Computed values

With HSEsol, we obtain for MnScCl5 (space group C2/c) (magnetic ordering: 90° spiral) a largest single-site spin moment (m_max) of 4.275 μ_B and a relative total energy (ferromagnetic start = 0) of -0.869 meV per Mn atom.
With Stillinger-Weber (force field), we obtain for ordered ZnS0.2Te0.8 (space group I-4) a lowest zone-center optical phonon frequency (negative if imaginary) of 85.35 cm-1.
Calculations on TaAs (space group I4_1md) (ε_[100] = +2%, uniaxial) with HSE06 yield a mean atomic volume of 17.3 Å3/atom.
Calculations on C18H10Cl2O2S2 (space group P2_1/c) with r2SCAN+D3(BJ)-ATM yield a CBM effective mass of 1.67 m_e.
With RPA@PBEsol, we obtain for CrIr2Sn (space group Fm-3m) (remark: doubtful: it includes the strain energy of another functional's geometry) an enthalpy of formation of -0.09 eV/atom.
Calculations on a sheet of Ti4Se3Te5 (on the lattice of Zr4Se3Te5) with LDA yield a D(E) averaged from about 0.2 eV below to about 0.2 eV above EF of 0.558 states/eV per atom.
Calculations on CAsF5N2OSe2 (space group P2_1/c) (in the unit cell of CAsF5N2OS2) with HISS (remark: doubtful) yield a harmonic average of the effective mass of holes over crystal directions of 7.382 m_e.
Calculations on BiRhSe (space group P2_13) (+3% isotropic strain within the (111) plane) with sX-LDA yield a calculated Eg^dir of 0.727 eV.
With optB86b-vdW, we obtain for CrNi3 (space group Pmmm) (+0.5% biaxial strain in the (001) plane) a ⟨vF⟩ of 2.417 10⁵ m/s and a largest single-site spin moment (m_max) of 0.039 μ_B.
Calculations on Au3Co3Mn2 (space group Pmmm) with r²SCAN yield a vL (polycrystal) of 4.188 km s⁻¹, a transverse acoustic velocity vT in polycrystalline form of 2.173 km s⁻¹ and a θD from elastic constants of 298.0 K.
With HSE06+D3, we obtain for ordered Al0.5In0.25Ga0.25Se0.5S0.5 (space group Cm) (Cm-type order, 67% pairs of dissimilar atoms) a mean atomic volume of 25.9 Å3/atom.
With r2SCAN+rVV10, we obtain for AlCd3Ni4 (space group I4/mmm) an enthalpy of formation of -0.08 eV/atom.